First-principles data

The (010) facet of orthorhombic ordered Si0.5Sn0.5 (Amm2, no. 38) (H-passivated thin film, t = 8.4 Å) was studied in GGA-PBEsol, where its distance between the film's outermost nuclei other than H equals 8.326 Å and its shortest distance between two atoms other than H equals 2.345 Å.